## a-Ga-Zn-O (cation ratio Ga:Zn = 5:1), O atom (bonded to 3 Ga at 1.83 to 1.90 Å), pristine structure from quench run 6
r2SCAN meta-GGA results
remark: such values missed their lab check; a learned potential made the glass
¹⁷O quadrupolar coupling constant C_Q: 6.61 MHz
electric-field-gradient (EFG) asymmetry η: 0.14

## amorphous InGaZnO4 of low density (4.75 g/cm³), O atom (bonded to 2 Ga and 1 Zn; 2.79 Å from the defect) at an O vacancy holding two H (charge 0; as two H on metals; the missing O was bonded to 1 In and 3 Zn; nearest metals Zn at 1.8 Å, In at 1.9 Å, Zn at 2.0 Å, Zn at 3.2 Å and Zn at 3.2 Å)
HSE06 on r2SCAN geometries results
remark: such values missed their lab check; a learned potential made the glass; includes a lasting rearrangement of the glass
¹⁷O quadrupolar coupling constant C_Q: 6.01 MHz

## ZnO (P63mc) with Ce on 2.08% of the Zn sites (8.8×10²⁰ cm⁻³), periodic array of neutral dopants, at the undoped r2SCAN lattice, site symmetry m, no spin-orbit coupling
LAK on r2SCAN geometries results
remark: not checked against measurements; another form is close in energy, and other methods may prefer it; the relaxation didn't fully converge
doped-to-undoped band velocity ratio at the Fermi surface, corrected for supercell band folding: 0.96
fraction of spectral weight remaining in the unfolded band at the Fermi surface (FS): 87 %
Ce contribution to the band at the Fermi level: 7.6 %
contribution of the replaced host atom to the band at the Fermi surface before doping: 0.9 %

## β-phase Si₃N₄ (0001) surface with areal densities of 6.0 NH₂/nm² and 6.0 NH/nm², those unreacted N-H bonds that were held in place (23 per cell) around the step N-H* + SiMe3Cl → N-SiMe3* + HCl, cell area 1.5 nm²
finite-field PBEsol results
remark: not checked against measurements; the product may have lower forms; each bond is taken as a local mode
summed IR stretch intensity (after the step, E ⊥ surface): 218 km/mol

## amorphous Al2O3 with 7.2 F per nm², Si atom (bonded to H and 3 Cl) of intact adsorbed SiHCl3, coverage 0.90 per nm²
r2SCAN on r2SCAN+rVV10 geometries results
remark: one small patch, and a learned potential made the glass; the surface is metastable, as it has a lower form; at best metastable, as a reacted form is lower
Bader charge on Si in the ground state: 2.81 e
Si Bader charge (core-hole state, incl. hole charge): 2.16 e
change in adsorbate Bader electron population from the ground state to the core-hole state (overestimates electron transfer): 0.07

## SiO₂(101) (α-cristobalite, 4.9 single silanols/nm²), band of the antisymmetric Ru-C stretch of C bonded to O and Ru (mixed with the torsion of OH bonded to Si; one mode per cell) at the reacting site after the step Ru(chd)(CO)3 → Ru(chd)(CO)2* + CO (chd = 1,3-cyclohexadiene), cell area 1.6 nm²
rev-vdW-DF2 results
remark: such values missed their lab check in r2SCAN+rVV10; the product may have lower forms
vibrational frequency in the harmonic approximation: 499 cm⁻¹

## (110) surface of ZnF₂, ligand transfer F* + NbCl5 → Cl* + NbFCl4, which hands Cl to a top Zn atom (originally bonded to 5 F), 1.65 nm² surface cell
ωB97M-V//r2SCAN+rVV10 results
remark: r2SCAN+rVV10 missed its lab check on barriers; a higher saddle may lie on the way; a lower path may exist; the saddle may be that of another motion
forward activation barrier starting from the adsorbed reactant: 0.60 eV
relative energy of the transition state, with the separated reactants as zero: -1.09 eV
E_TS − E_products(ads): 0.77 eV

## hydroxyl-terminated monoclinic HfO₂ (-111) (terminal OH: 2.3 nm⁻², bridging OH: 2.3 nm⁻², H₂O: 2.3 nm⁻²), N atom (in C4H13N2Si; bonded to 2 C and Si) of the adsorbed product of the step O-H* + SiH(NMe2)3 → O-SiH(NMe2)2* + HNMe2, areal coverage of 0.76 per square nanometer
PBEsol ΔSCF on r2SCAN+rVV10 geometries results
remark: its lab check passed, but had no case like this; the product may have lower forms
E_B(N 1s) (adsorbate-free surface E_vac = 0, calibrated to one experimental line): 403.63 eV